Simulation summary

| crystal | symmetry | case | theory | remark | result | observed |
|---|---|---|---|---|---|---|
| orthorhombic perovskite strontium zirconium trioxide | Pnma | uniaxial strain ε = +1.5% along [010] | rev-vdW-DF2 | - | strain energy Es 2.289 meV per atom; σ (uniaxial, tension positive) 3.474 GPa | - |
| Y2In3AlN6 | Amm2 | - | DFT-PBEsol | - | theoretical smallest valence-to-conduction band gap at the same k-point 0.777 eV | - |
| NiIn2O4 | I4/mmm | - | r2SCAN+rVV10 | - | theoretical E_gap 0.0 eV | - |
| gallium monophosphide | - | - | HSE06@PBE | - | theoretical E_gap 2.3 eV | band gap 2.3 eV (zinc-blende, indirect) |
| VWC2 | Pmm2 | - | DFT-r2SCAN | - | first-shell W bond distance (max.) 2.178 Å | - |
| ordered AlP0.5As0.5 | R3m | uniaxial strain ε = +1% along [0001] | PBE+D3 | - | theoretical smallest valence-to-conduction band gap at the same k-point 2.254 eV | - |
| platinous sulfide | P42/mmc | under biaxial strain of +1.5% in the (001) plane, other dimensions fixed | DFT-r2SCAN | - | strain energy Es 6.907 meV per atom; mean biaxial stress (tension positive) 3.826 GPa | - |
| Mn3Co2Ni7 | P2/m | -0.8% isotropic strain within the (001) plane | MACE-MPA-0 (machine-learned potential) | - | strain energy Es 1.698 meV per atom; mean biaxial stress (tension positive) -3.010 GPa | - |
| HfZrAlN3 | P3m1 | - | DFT (LDA) | - | electronic density of states near the Fermi level (within about 0.2 eV) 0.167 states/eV per atom | - |
| AlBN2 | P3m1 | strained +2.25% in shear between [1-100] and [11-20] | RPBE | - | strain energy Es 1.754 meV per atom; σ_shear 3.032 GPa | - |
| MoCrSe6 | Pm | - | DFT-r2SCAN | doubtful | electronic density of states near the Fermi level (within about 0.2 eV) 0.183 states/eV per atom | - |
| elemental selenium | C2/m | - | r2SCAN+rVV10 | - | structural energy difference relative to the P3221 form 187.5 meV per atom | - |
| GeSb2Se2Te2 | R3m | - | rev-vdW-DF2 | - | average volume per atom 29 A^3/atom | - |
| CSi2 | P3m1 | - | DFT-PBEsol | - | electronic density of states near the Fermi level (within about 0.4 eV) 0.304 states/eV per atom | - |
| ScBiSe2Te | - | 2D form | DFT-HSE06 | doubtful | CBM depth below vacuum 4.7 eV | - |
| HfTa3Si4 | Pmm2 | - | optB88-vdW | doubtful: it includes the strain energy of another functional's geometry | E_f -0.2 eV/atom | - |
| anatase-type tin(IV) oxide | - | lattice fixed to that of ZrO2 | mBJ | - | effective mass of electrons 0.27 m0 | unstrained SnO2 (P42/mnm): electron mass 0.3 m_e (density-of-states) |
| WAl2 | Fm-3m | - | AM05 | - | E_f 0.8 eV/atom | - |
| ordered MnZr0.5Ti0.5O3 | R3 | - | DFT-HSE06 | - | magnetic moment per atom 0.0 μB per atom | - |
| KLaHf2O6 | Amm2 | - | SevenNet-l3i5 (machine-learned potential) | - | E_f -3.3 eV/atom | - |
| Cd2HgSeTe2 | P3m1 | - | PET-OMat-S+D3(BJ) (machine-learned potential) | without LO-TO splitting | highest optical phonon frequency at Γ 166 cm⁻¹ | - |
| boron subphosphide | R-3m | -1% isotropic strain within the (10-10) plane | DFT-PBEsol | - | strain energy Es 2.665 meV per atom; mean biaxial stress (tension positive) -4.964 GPa | - |
| Cu2GeO2 | C2/c | - | DFT-PBE | doubtful | hole effective mass (harmonic mean over directions) 1.374 m0 | - |
| La4FeRu3Si4 | I-42m | - | DFT-PBEsol | - | lowest optical-branch frequency at the BZ center (negative for an imaginary mode) 86.05 cm⁻¹ | - |